Relaxed structures from a DFT study of an Al vacancy near the interface of Al2O3 on Al0.25Ga0.75N(0001)

They can include metastable forms and reference structures, such as a clean host or a free molecule. Learned potentials proposed many of the starting structures, and made any amorphous part.

A periodic cell (Al141Ga112H8N150O158, charge -1, net moment 2 μB), relaxed in HSE06:
569
Lattice="11.037 11.47 0 -11.92 11.47 0 -0.3357 -0.4538 23.5157" pbc="T T T"
N -8.431 12.356 0.011
N 3.045 12.356 0.017
N -6.345 14.651 0.038
N 5.13 14.65 0.039
N 2.527 4 0.112
N -0.533 4.798 0.102
N -3.641 5.497 0.064
N 0.799 10.094 0.063
N 8.277 13.87 0.145
N 2.085 15.469 0.123
N -0.972 16.266 0.12
N -4.08 16.967 0.072
N 0.356 21.561 0.06
N 0.354 1.683 0.191
N 4.709 6.294 0.201
N -4.561 8.594 0.189
N 6.917 8.596 0.186
N -0.088 13.154 0.206
N -3.199 13.87 0.157
N 4.266 17.761 0.207
N 1.734 7.088 0.273
N -1.44 7.848 0.32
N -7.532 9.329 0.251
N 3.946 9.332 0.256
N -2.366 10.923 0.328
N 9.11 10.922 0.32
N -5.386 11.633 0.318
N 6.086 11.635 0.313
N 1.292 18.551 0.282
N -1.883 19.315 0.324
Ga -1.007 3.01 0.739
Al -6.748 12.93 0.722
Al 4.727 12.93 0.729
Ga 1.738 13.649 0.727
Ga -9.741 13.651 0.716
Ga -4.575 15.19 0.689
Ga 6.902 15.191 0.684
Ga 1.217 5.261 0.789
Ga -1.912 6.004 0.801
Ga -4.943 6.764 0.783
Al 3.483 7.576 0.846
Ga -8.914 10.623 0.751
Ga 2.563 10.625 0.761
Ga -0.525 11.341 0.809
Ga -1.447 14.477 0.756
Ga -7.603 15.937 0.76
Ga 3.875 15.935 0.77
Ga 0.778 16.725 0.808
Ga -2.352 17.473 0.811
Ga -5.386 18.237 0.781
Al 3.043 19.044 0.849
Ga -0.09 19.822 0.85
Ga -0.968 22.812 0.8
Ga 0.351 8.354 0.851
Ga -2.814 9.093 0.898
Ga 8.663 9.095 0.895
Al -5.816 9.836 0.863
Al 5.662 9.839 0.863
Al -3.639 12.189 0.883
Al 7.834 12.19 0.871
N -0.971 2.975 2.687
N 4.315 4.495 2.716
N 1.235 5.311 2.736
N -4.962 6.799 2.737
N 6.517 6.802 2.735
N 3.393 7.563 2.732
N -5.823 9.891 2.748
N 5.653 9.892 2.748
N -8.93 10.666 2.707
N 2.545 10.67 2.721
N 10.941 11.372 2.741
N 7.788 12.152 2.743
N -6.75 12.866 2.664
N 4.722 12.866 2.671
N -9.77 13.642 2.689
N 1.705 13.64 2.702
N -1.411 14.442 2.708
N -4.528 15.198 2.688
N 6.945 15.201 2.676
N 3.867 15.961 2.727
N 2.952 19.031 2.735
N -1.877 6.019 2.75
N 0.386 8.31 2.791
N -2.76 9.092 2.814
N 8.718 9.089 2.809
N -0.536 11.373 2.752
N -3.683 12.154 2.76
N 0.792 16.773 2.76
N -2.314 17.486 2.765
N -0.054 19.776 2.789
Ga 0.354 1.706 3.337
Ga 2.544 3.989 3.322
Ga -7.615 9.366 3.346
Ga 3.862 9.368 3.349
Al -5.422 11.654 3.336
Al 6.054 11.656 3.337
Al -8.478 12.398 3.318
Al 2.996 12.402 3.338
Ga 8.282 13.947 3.338
Ga -6.289 14.666 3.317
Ga 5.193 14.666 3.323
Ga 2.103 15.447 3.347
Ga -0.534 4.754 3.365
Ga -3.65 5.501 3.36
Ga 4.746 6.287 3.35
Al 1.675 7.047 3.371
Ga -1.417 7.804 3.384
Ga -4.53 8.577 3.406
Ga 6.947 8.582 3.406
Ga 0.803 10.116 3.399
Ga -2.32 10.889 3.393
Ga 9.149 10.893 3.377
Ga -0.082 13.169 3.356
Ga -3.192 13.948 3.354
Ga -0.977 16.22 3.383
Ga -4.095 16.976 3.358
Ga 4.307 17.753 3.354
Al 1.235 18.516 3.375
Ga -1.858 19.281 3.383
Ga 0.365 21.586 3.383
N -5.4 11.648 5.236
N 6.072 11.649 5.237
N -8.509 12.357 5.227
N 0.308 1.732 5.297
N -2.712 2.47 5.274
N 2.543 3.992 5.264
N -0.548 4.723 5.303
N -3.668 5.54 5.311
N -6.687 6.313 5.311
N 4.791 6.318 5.307
N 1.662 7.04 5.269
N -1.447 7.84 5.331
N -7.641 9.385 5.297
N 3.834 9.388 5.299
N -10.651 10.127 5.322
N 0.821 10.129 5.343
N -2.309 10.84 5.345
N 9.16 10.843 5.323
N 2.957 12.368 5.255
N -0.135 13.194 5.314
N -3.142 13.949 5.313
N -6.282 14.685 5.277
N 5.198 14.685 5.277
N 2.097 15.447 5.298
N -0.998 16.18 5.342
N -4.114 17.017 5.312
N 1.22 18.506 5.274
N -1.888 19.314 5.335
N -4.492 8.56 5.356
N 6.984 8.565 5.355
Ga -0.096 -0.063 5.903
Ga 2.094 2.198 5.87
Ga -4.057 3.725 5.929
Ga 4.31 4.51 5.886
Ga 1.211 5.252 5.944
Ga -1.87 6.018 5.933
Al -4.947 6.8 5.912
Al 6.525 6.81 5.909
Ga -8.051 7.579 5.915
Ga 3.421 7.583 5.916
Ga 0.342 8.325 5.937
Al -2.745 9.084 5.933
Al 8.73 9.096 5.932
Ga -5.847 9.867 5.911
Ga 5.627 9.873 5.914
Al -8.931 10.632 5.914
Al 2.547 10.633 5.925
Ga -3.637 12.151 5.923
Ga 7.842 12.162 5.921
Ga -6.748 12.897 5.894
Ga 4.731 12.902 5.901
Ga 1.651 13.663 5.946
Al -1.421 14.43 5.947
Ga -4.512 15.206 5.917
Ga 3.877 15.974 5.894
Ga -2.32 17.502 5.923
Ga -0.095 19.804 5.936
Al -0.997 2.979 5.961
Ga -0.534 11.389 5.963
Ga 0.778 16.724 5.95
N -1.128 3.04 7.762
N 4.282 4.513 7.829
N -4.949 6.808 7.799
N 6.531 6.81 7.797
N -2.729 9.111 7.828
N 8.74 9.097 7.829
N -8.908 10.597 7.821
N 2.562 10.608 7.825
N -6.74 12.911 7.846
N -9.554 13.774 7.786
N 3.813 15.968 7.833
N -1.007 22.608 7.813
N -4.082 3.702 7.876
N 1.247 5.236 7.918
N -1.866 6.043 7.867
N -8.047 7.618 7.869
N 3.426 7.625 7.87
N 0.346 8.323 7.887
N -5.892 9.876 7.859
N 5.577 9.878 7.862
N -0.5 11.423 7.92
N -3.631 12.18 7.881
N 7.827 12.182 7.879
N 4.705 12.917 7.852
N 1.611 13.698 7.924
N -1.424 14.378 7.858
N -4.485 15.174 7.87
N 0.804 16.691 7.926
N -2.305 17.485 7.864
N -0.089 19.768 7.886
Ga -6.718 6.294 8.416
Ga 4.758 6.311 8.417
Ga -4.516 8.615 8.438
Ga 6.952 8.621 8.44
Ga -6.297 14.707 8.439
Ga 5.174 14.709 8.444
Al -2.704 2.467 8.454
Al 2.577 4.034 8.501
Ga -0.593 4.669 8.492
Ga -3.63 5.514 8.462
Ga 1.666 7.05 8.51
Ga -1.426 7.796 8.507
Al -7.614 9.369 8.468
Al 3.851 9.379 8.469
Ga 0.807 10.095 8.537
Ga -2.283 10.889 8.499
Ga 9.145 10.904 8.534
Ga -5.407 11.656 8.502
Ga 6.052 11.671 8.501
Ga -8.49 12.351 8.533
Ga 2.95 12.391 8.51
Al -0.115 13.162 8.543
Al -3.173 13.923 8.458
Al 2.125 15.439 8.481
Ga -1.018 16.192 8.505
Ga -4.083 16.997 8.466
Ga 1.24 18.511 8.51
Ga -1.867 19.271 8.506
Ga -10.634 10.061 8.575
N -6.712 6.278 10.338
N 4.761 6.272 10.338
N -3.145 13.944 10.342
N -2.713 2.461 10.352
N 2.64 3.974 10.398
N -3.673 5.535 10.417
N -4.543 8.701 10.373
N 6.931 8.692 10.375
N -7.624 9.411 10.364
N 3.846 9.407 10.368
N -2.263 10.887 10.447
N -6.319 14.741 10.377
N 5.155 14.74 10.384
N 2.206 15.449 10.393
N -4.112 17.009 10.415
N -0.616 4.689 10.476
N 1.684 7.016 10.489
N -1.421 7.762 10.457
N -10.626 10.033 10.519
N 0.848 10.043 10.504
N 9.205 10.878 10.461
N -5.452 11.674 10.462
N 6.008 11.671 10.461
N -8.537 12.353 10.481
N 2.922 12.36 10.481
N -0.14 13.154 10.496
N -1.048 16.17 10.478
N 1.25 18.493 10.484
N -1.861 19.23 10.455
N 0.299 1.642 10.797
Ga -4.068 3.708 10.916
Ga 1.205 5.179 10.901
Ga -4.517 15.189 10.914
Ga 0.79 16.668 10.895
Al -1.004 2.892 11.039
Al 4.368 4.553 10.991
Ga -4.973 6.865 10.959
Ga 6.495 6.864 10.956
Ga -7.985 7.596 10.97
Ga 3.483 7.589 10.973
Ga -2.731 9.107 10.995
Ga 8.744 9.11 11.003
Al -5.888 9.909 10.993
Al 5.588 9.906 10.985
Ga -6.791 12.982 11.03
Ga 4.682 12.982 11.026
Al -1.465 14.404 11.042
Al 3.941 16.031 10.989
Ga 2.044 2.196 11.055
Ga 0.334 8.25 11.145
Al -8.928 10.6 11.117
Al 2.551 10.599 11.111
Ga -3.636 12.16 11.056
Ga 7.838 12.161 11.065
Ga 1.643 13.698 11.064
Ga -1.939 5.995 11.166
Ga -11.975 11.318 11.216
Ga -0.5 11.286 11.182
Ga -2.385 17.485 11.17
Ga -0.104 19.727 11.153
H -3.602 12.198 12.595
H 7.821 12.153 12.607
O 1.114 4.972 12.74
O 6.591 7.334 12.725
O -4.889 7.367 12.723
O -6.165 9.92 12.732
O 5.326 9.894 12.728
O 0.715 16.449 12.726
O -7.611 7.484 12.776
O 3.867 7.467 12.778
O -2.414 8.979 12.822
O 4.301 13.492 12.849
O -4.57 14.855 12.752
O 6.892 14.853 12.761
O -7.191 16.22 12.758
O 4.288 16.234 12.758
O -2.862 20.413 12.826
O -1.1 3.024 12.901
O -8.895 10.785 12.911
O 2.594 10.787 12.909
O -7.131 13.472 12.859
O -1.511 14.447 12.87
O 1.957 2.444 13.035
O -2.487 6.135 13.009
O -0.237 10.734 12.992
O 1.44 13.889 12.992
O -2.918 17.578 13.009
O -0.683 22.128 13.016
O 0.233 7.881 13.051
O -0.209 19.324 13.051
Al 0.546 3.472 13.627
Al -3.33 7.668 13.552
Al -6.207 14.856 13.631
Al 5.254 14.857 13.627
Al -3.774 19.106 13.554
Al -6.167 8.308 13.694
Al 5.314 8.281 13.691
Al 0.078 15.017 13.666
Al -2.713 2.881 13.762
Al 3.983 6.028 13.805
Al 0.822 6.365 13.786
Al 4.169 10.728 13.833
Al -3.158 14.326 13.757
Al 3.553 17.516 13.799
Al 0.4 17.833 13.787
Al -0.904 9.2 13.939
Al -7.328 10.753 13.853
Al -1.353 20.643 13.946
Al -8.539 13.608 13.997
Al 2.893 13.626 13.983
Al -10.344 11.123 14.182
Al 1.146 11.152 14.191
O -3.208 12.752 14.623
O 8.258 12.767 14.627
O -0.804 16.838 14.61
O -0.389 5.474 14.67
O 2.399 6.158 14.661
O 1.971 17.634 14.657
Al -2.164 5.735 14.794
O -4.521 8.577 14.757
O 6.965 8.552 14.753
O -6.341 11.859 14.831
O 5.112 11.865 14.813
Al -2.581 17.181 14.794
O -6.379 6.791 14.915
O 5.103 6.77 14.914
O -7.245 9.312 14.872
O 4.242 9.299 14.867
O -7.725 14.981 14.861
O 3.712 14.991 14.851
O -1.931 7.636 15.002
O -8.768 12.121 14.995
O 2.669 12.152 14.995
O -2.326 19.072 14.994
O 0.458 0.8 15.054
O -2.456 3.984 15.074
O 0.754 9.653 15.13
O -1.988 10.204 15.115
O 9.481 10.192 15.119
O 0.013 12.273 15.07
O -5.191 14.378 15.084
O 6.253 14.388 15.092
O -2.875 15.429 15.06
O 0.324 21.106 15.146
Al 9.736 11.916 15.244
Al -1.737 11.921 15.262
O 0.785 3.365 15.386
Al -4.849 12.553 15.441
Al 6.612 12.56 15.428
O 0.399 14.822 15.402
O -3.968 5.864 15.549
O -4.393 17.319 15.533
Al -3.456 9.542 15.833
Al 8.01 9.538 15.832
Al 6.509 7.233 16.005
Al -4.974 7.253 16.008
Al -3.975 4.147 16.192
Al -4.399 15.608 16.189
Al -0.146 4.75 16.329
Al -0.562 16.209 16.331
Al 2.343 6.324 16.434
O -4.179 11.015 16.412
O 7.273 11.005 16.397
Al -7.378 12.212 16.363
Al 4.081 12.215 16.351
Al 1.918 17.807 16.427
Al 0.543 1.937 16.548
Al -7.452 9.024 16.559
Al 4.021 9.015 16.555
Al 0.117 13.401 16.561
Al -7.544 15.319 16.6
Al 3.919 15.319 16.592
O -8.96 8.086 16.75
O 2.504 8.083 16.733
O -1.162 1.276 16.773
Al 0.988 9.11 16.777
O -1.598 12.753 16.786
O -2.172 17.164 16.829
Al 0.552 20.568 16.785
O -1.752 5.712 16.861
Al -1.857 7.486 16.923
O 0.308 17.594 16.89
Al -2.279 18.943 16.913
O 0.758 6.082 16.964
O -3.507 8.194 16.998
O -5.748 12.803 17.043
O 5.715 12.798 17.031
O -3.935 19.644 16.981
O -8.089 13.724 17.14
O 3.381 13.725 17.139
O -6.174 7.944 17.229
O 5.307 7.938 17.221
O -5.969 15.879 17.242
O 5.49 15.88 17.242
O 3.292 5.105 17.294
O -0.67 8.77 17.307
O -7.514 10.652 17.309
O 3.955 10.651 17.294
O 2.834 16.573 17.295
O -1.111 20.237 17.312
O -0.22 3.408 17.555
O -0.641 14.88 17.559
O -2.99 3.699 17.679
O -3.415 15.171 17.675
Al -1.863 2.381 17.945
Al 6.728 11.747 17.919
Al -4.739 11.75 17.934
O -10.411 12.8 17.994
O 1.072 12.796 18.005
Al -2.297 13.852 17.959
O -9.911 9.802 18.369
O 1.572 9.804 18.362
Al -2.405 5.243 18.569
O 8.051 12.566 18.639
Al -2.835 16.714 18.566
O -3.422 12.575 18.656
Al -8.659 13.702 18.811
Al 2.822 13.7 18.815
O -1.753 7.146 18.894
Al -6.415 7.583 18.949
Al 5.066 7.582 18.944
O -2.196 18.583 18.874
Al -1.203 9.192 18.99
Al -1.64 20.676 18.983
O -5.571 10.706 19.092
O 5.904 10.702 19.082
Al -10.399 11.386 19.097
Al 1.079 11.381 19.103
Al -6.027 16.015 19.062
Al 5.443 16.016 19.059
O 2.103 3.59 19.214
Al 2.93 5.217 19.244
O -2.794 10.021 19.228
O 8.684 10.014 19.221
Al -7.392 10.568 19.217
Al 4.084 10.568 19.208
O -0.632 10.914 19.188
O 1.663 15.059 19.222
Al 2.485 16.686 19.247
O -1.075 22.391 19.185
Al 0.271 3.365 19.331
O 4.653 5.92 19.309
O -7.737 8.731 19.275
O 3.744 8.732 19.263
Al -0.162 14.832 19.342
O 4.204 17.391 19.308
O 1.699 6.566 19.385
O 1.245 18.031 19.368
O -0.927 2.06 19.481
O -0.842 4.846 19.507
Al 1.95 8.368 19.533
O -8.526 11.993 19.47
O 2.958 11.992 19.471
O -1.356 13.527 19.488
O -7.136 14.666 19.533
O 4.338 14.666 19.535
O -1.275 16.31 19.505
Al 1.503 19.835 19.531
O -3.957 5.124 19.581
Al -2.07 11.856 19.57
Al 9.403 11.86 19.562
O -4.388 16.587 19.582
Al -0.175 6.576 19.689
Al -4.37 9.6 19.728
Al 7.106 9.602 19.724
Al -0.624 18.041 19.696
O -4.992 8.014 19.814
O 6.49 8.013 19.808
O 0.131 8.432 19.963
O -0.322 19.896 19.96
O -10.339 11.122 21.018
O 1.142 11.124 21.019
O 0.541 3.527 21.213
O 3.048 5.03 21.173
O -7.498 10.53 21.191
O 3.984 10.53 21.191
O -5.21 13.475 21.225
O 6.263 13.473 21.22
O 0.101 14.998 21.224
O 2.599 16.505 21.179
O -9.433 8.588 21.349
O -2.635 11.997 21.295
O 8.838 11.996 21.285
O 2.052 8.595 21.351
O -8.52 13.668 21.425
O 2.957 13.669 21.429
Al -6.701 14.325 21.419
Al 4.775 14.325 21.422
O -6.13 16.149 21.423
O 5.343 16.148 21.423
O -2.554 3.767 21.472
Al -3.897 5.045 21.519
O -0.663 6.291 21.456
O -4.249 9.672 21.5
O 7.227 9.672 21.494
Al -8.742 11.843 21.546
Al 2.739 11.842 21.549
O -2.99 15.235 21.482
Al -4.334 16.513 21.52
O -1.111 17.755 21.46
O -3.467 6.842 21.608
O -6.661 7.554 21.603
O 4.817 7.559 21.599
O -1.46 9.197 21.619
Al 0.474 9.518 21.628
O -3.91 18.311 21.609
O -1.905 20.664 21.619
Al 0.03 20.987 21.627
Al 2.234 3.552 21.744
Al -0.894 4.468 21.699
Al -1.333 15.934 21.717
Al 4.464 5.812 21.849
Al -4.86 7.989 21.761
Al 6.617 7.991 21.757
Al -3.595 13.507 21.776
Al 7.88 13.509 21.768
Al 1.794 15.022 21.754
Al -7.811 8.921 21.901
Al 3.67 8.926 21.907
Al 4.02 17.28 21.856
Al -1.854 7.458 22.008
Al -2.737 10.392 22.024
Al 8.739 10.393 22.018
Al -2.299 18.927 22.014
H 0.013 1.207 22.687
H -0.431 12.679 22.702
H 1.368 6.666 22.77
H -5.691 11.156 22.81
H 5.772 11.159 22.805
H 0.927 18.119 22.779
